Simulation summary

Crystal, Space group, Method, DOS near EF (about ±0.4 eV) [states/eV per atom]
tetragonal AgCuTl₂Cl₆, I4/mmm, rMS-RPBEl, 0.213
Cr3Si-type V₃Pt, -, optB88-vdW, 1.276